| Compound | Case | Method | Remark | Result |
|---|---|---|---|---|
| amorphous InGaZnO4 (cooled at 3 K/ps) | Zn atom (bonded to 5 O; 2.87 Å from the defect) at interstitial H (charge -1; as H on metal; nearest metals In at 1.8 Å, Ga at 2.7 Å, Zn at 2.9 Å, Ga at 2.9 Å and In at 2.9 Å) | r2SCAN | such values missed their lab check; a learned potential made the glass; usually not the lowest form at this charge; includes a lasting rearrangement of the glass; the sign means little, as η is near 1 | C_Q(⁶⁷Zn) -17.9 MHz; asymmetry parameter η of the electric field gradient tensor 0.91 |
| amorphous In-Zn oxide (In:Zn = 1:3) | Zn atom (bonded to 4 O; 2.59 Å from the defect) at an O vacancy holding one H (charge -1; as H on metal; the missing O was bonded to 1 In and 3 Zn; nearest metals In at 1.4 Å, Zn at 1.8 Å, Zn at 2.1 Å, Zn at 2.7 Å and Zn at 3.3 Å) | r2SCAN | such values missed their lab check; a learned potential made the glass; it may ionize in a larger cell; metals trap two of the electrons, and in HSE06 such forms are almost never as stable as charge +1; the sign means little, as η is near 1 | C_Q(⁶⁷Zn) 22.9 MHz; asymmetry parameter η of the electric field gradient tensor 0.98 |
| amorphous gallium-zinc oxide (2:1 Ga:Zn) | Zn atom (bonded to 3 O; 3.57 Å from the defect) at interstitial H (charge +1; as a hydroxyl; nearest metals Ga at 2.4 Å, Ga at 2.5 Å, Zn at 2.8 Å, Zn at 2.9 Å and Zn at 3.3 Å) | LAK on r²SCAN geometries | such values missed their lab check; a learned potential made the glass; includes a lasting rearrangement of the glass | C_Q(⁶⁷Zn) 59.7 MHz |
| amorphous In-Ga-Zn oxide (In:Ga:Zn = 5:1:6) | Zn atom (bonded to 4 O; 3.64 Å from the defect) at an O vacancy holding one H (charge -1; as H on metal; the missing O was bonded to 2 In and 2 Zn; nearest metals In at 1.6 Å, In at 1.9 Å, In at 2.5 Å, Zn at 2.5 Å and Zn at 2.8 Å) | LAK on r²SCAN geometries | such values missed their lab check; a learned potential made the glass; it may ionize in a larger cell; metals trap two of the electrons, and in HSE06 such forms are almost never as stable as charge +1; includes a lasting rearrangement of the glass | C_Q(⁶⁷Zn) 14.4 MHz |
| amorphous multicomponent oxide with In, Ga and Zn cations in a mole ratio of 1:1:2 | Zn atom (bonded to 3 O; 3.10 Å from the defect) at an O vacancy (charge 0; the missing O was bonded to 1 In and 2 Ga; nearest metals Ga at 1.5 Å, Ga at 1.6 Å, In at 2.3 Å, Zn at 3.1 Å and Ga at 3.4 Å) | r2SCAN | such values missed their lab check; a learned potential made the glass | C_Q(⁶⁷Zn) 52.9 MHz; asymmetry parameter η of the electric field gradient tensor 0.11 |